{"compound": "diffusion of the pair of substitutional Ti and a vacancy on Ru sites along the Σ5 (310)[001] symmetric tilt grain boundary in CsCl-type RuAl", "method": "r2SCAN", "remark": "not checked against measurements; not relaxed in its magnetic state", "defect segregation energy, E_seg, from the RuAl bulk to the boundary (negative for attraction) [eV]": -1.92}
{"compound": "Si2CN4 (silicon carbodiimide nitride)", "space_group": "Aea2, no. 41", "system": "niobium substituting for silicon, at chemical potentials of -2.85 eV (Nb) and -2.98 eV (Si) with respect to the elemental reference phases", "method": "r²SCAN with HSE06 band edges", "remark": "the host itself is unstable; the chemical potentials are unsure; not converged with the cell's size; an unsure finite-size correction; not checked against measurements", "defect formation energy ΔHD,q (q = -3, EF = EV) [eV]": 17.29}
{"compound": "a Ge dangling bond (backed by two Si and one Ge) near the interface of SiO2 on relaxed Si0.5Ge0.5(001)", "system": "0.5 Å into the Si0.5Ge0.5 from interface 2, total charge 0, reaction: Ge• + H2O → Ge-OH + H", "method": "HSE06", "remark": "one path at one site in one model; the released atom ends up bonded, not free; not checked against measurements", "forward activation energy [eV]": 1.28, "reverse activation energy [eV]": 0.89, "ΔE_rxn [eV]": 0.38}
{"compound": "4H-silicon carbide", "space_group": "P63mc, no. 186", "system": "beryllium substituting for silicon neighboring vanadium substituting for silicon, 4H polytype, charge -2, spin 1/2, on the hexagonal site of Si and the quasi-cubic site of Si, about Cs symmetry, nucleus: C with 2 Si at 1.83 Å, 1 V at 1.85 Å and 1 Be at 1.96 Å, 1.85 Å from the atom with the most spin", "method": "DD-PBE0 on HSE06 geometries", "¹³C isotropic hyperfine parameter a_iso [MHz]": -21.2, "dipolar part of the ¹³C hyperfine interaction, (A∥ − A_iso)/2 [MHz]": -2.89, "∫(ρ↑ − ρ↓) dV over the atom's Voronoi cell [electrons]": -0.056}
{"compound": "wurtzite GaN", "space_group": "P63mc", "system": "Ru on Ga's site, charge +2, spin 1/2, about Cs symmetry, nucleus: Ga with 4 N at 1.92 to 2.05 Å, 3.24 Å from the atom with the most spin, mean of 2 alike", "method": "HSE06", "nuclear quadrupole coupling constant (NQCC) of gallium-69 [MHz]": 32.4, "asymmetry parameter of the electric-field-gradient (EFG) tensor": 0.11, "∫(ρ↑ − ρ↓) dV over the atom's Voronoi cell [electrons]": 0.011, "PAW-sphere s spin population of the atom [electrons]": 0.002, "PAW-sphere p spin population of the atom [electrons]": 0.010, "d contribution to the site's PAW-sphere spin magnetisation [electrons]": 0.002}
{"compound": "S replacing N near the interface between an Al2O3 overlayer and GaN(0001)", "system": "at a depth of 4.1 Å in GaN, measured from interface 1 between its Ga face (0001) and Al2O3", "method": "HISS", "remark": "one site in one model; shallow levels aren't counted", "stable charge from the valence band maximum to the conduction band minimum of GaN [e]": 1}
{"compound": "anatase (titanium dioxide)", "system": "manganese substituting for titanium, charge +1, spin 2, about Cs symmetry, nucleus: Ti with 6 O at 1.91 to 1.99 Å, 3.0 Å from the atom with the most spin", "method": "r²SCAN on HSE06 geometries", "remark": "hardly checked against measurements for such a metal; a lower, rearranged state exists; a state with opposed spins is lower; the ground state is unsure; in a test radical the isotropic part was over 25% off the all-electron value", "A_iso(⁴⁷Ti) [MHz]": -1.43, "⁴⁷Ti anisotropic hyperfine coupling b (A∥ = a + 2b) [MHz]": -0.19}
{"compound": "amorphous 1:1:4 indium-gallium-zinc oxide", "system": "O atom (bonded to 2 In and 2 Zn; 3.29 Å from the defect) at an O vacancy with one H 4.2 Å away (charge -1; as H on metal; the missing O was bonded to 1 In and 3 Zn; the metals nearest to the vacant site are Ga at 1.5 Å, In at 1.8 Å, Zn at 2.5 Å, Zn at 2.6 Å and Zn at 3.3 Å)", "method": "HSE06 on r²SCAN geometries", "remark": "such values missed their lab check; a learned potential made the glass; metals trap two of the electrons, and in HSE06 such forms are almost never as stable as charge +1", "¹⁷O C_Q [MHz]": -2.23}